Simulation summary

Ga$_{4}$PAs$_{2}$Sb (Amm2, no. 38), -2% uniaxial strain along [010] | GGA-PBE | longest distance from Sb to its first shell of neighbours 2.606 Å | mean transverse strain 0.445 %
TaSbO$_{5}$ (Pm, no. 6), -1.6% biaxial strain in the (100) plane | LDA | longest distance from Sb to its first shell of neighbours 2.066 Å | strain normal to the (100) plane 1.333 %
Sb$_{2}$WO$_{6}$ (Aea2, no. 41), +4.5% biaxial strain in the (010) plane | GGA-PBEsol | longest distance from Sb to its first shell of neighbours 2.743 Å | strain normal to the (010) plane -5.293 %
AlBNSb (Cm, no. 8), -2.25% uniaxial strain along [010] | r²SCAN | longest distance from Sb to its first shell of neighbours 2.258 Å | mean transverse strain 0.706 %
Ga$_{3}$As$_{2}$Sb (Imm2, no. 44), -1% biaxial strain in the (100) plane | GGA-PBEsol | longest distance from Sb to its first shell of neighbours 2.620 Å | strain normal to the (100) plane 0.625 %
InGaAsSb (Cm, no. 8), +3% biaxial strain in the (010) plane | GGA-PBE | longest distance from Sb to its first shell of neighbours 2.928 Å | strain normal to the (010) plane -1.570 %
Ni$_{6}$In$_{2}$BiSb (nickel indium bismuth antimonide) (Pmm2, no. 25), -0.5% biaxial strain in the (100) plane | r²SCAN | longest distance from Sb to its first shell of neighbours 2.732 Å | strain normal to the (100) plane 0.461 %
Ba$_{2}$Sb$_{2}$O$_{5}$ (P2$_{1}$/c, no. 14), -1% biaxial strain in the (001) plane | r²SCAN | longest distance from Sb to its first shell of neighbours 2.101 Å | strain normal to the (001) plane 0.686 %
Zr6AlSb (C2/m), -2% biaxial strain in the (001) plane | GGA-PBEsol | longest distance from Sb to its first shell of neighbours 3.231 Å | strain normal to the (001) plane 2.786 %
CdSb (Pbca) | GGA-PBE | longest distance from Sb to its first shell of neighbours 3.172 Å
Pd3Cd3Sb2 (Pm), +3% biaxial strain in the (010) plane | GGA-PBEsol | longest distance from Sb to its first shell of neighbours 3.429 Å | strain normal to the (010) plane -3.847 %
Al2AsSb (Pmn21) | GGA-PBEsol | longest distance from Sb to its first shell of neighbours 2.663 Å